CaF2 (Fm-3m), fluorine–fluorine complex (F_i–F_i), in its lowest form at each charge / r2SCAN (remark: the spin is unsure; not checked against measurements) / (+/0) level relative to the valence band maximum: 0.09 eV / d(E_T − E_V)/dp, +1/0 level: -19 meV/GPa / pressure coefficient of the energy separation from the (+1/0) level up to the CBM: 86 meV/GPa
MgO2Zn (Pmc21), nickel interstitial (Ni_i), an ordered alloy / HSE06 (remark: a lower state may be missing; less sure for a partly filled d or f shell; the host's gap may be too narrow; this method missed its lab check) / (2+/+) level relative to the valence band maximum: 2.60 eV / (2+/+) level's depth below the conduction band minimum: 1.27 eV / (+/0) level relative to the valence band maximum: 3.35 eV / (+/0) level's depth below the conduction band minimum: 0.51 eV
Ta adsorbed on free-standing single-layer 2H-WS2 / HSE06 (remark: such values missed their lab check) / (2+/+) level relative to the valence band maximum: -0.27 eV / (2+/+) level's depth below the conduction band minimum: 2.63 eV / Fermi-level position of the +2/+1 charge-state transition, with the vacuum level as zero: -6.38 eV
luzonite-type AlAs4Ga3, substitutional zinc impurity at the gallium site (Zn_Ga), an ordered alloy / DD-RSH-CAM + a hydrogenic model with r²SCAN's band mass (remark: this method missed its lab check) / (0/-) level relative to the valence band maximum: 0.04 eV / (0/-) level's depth below the conduction band minimum: 1.85 eV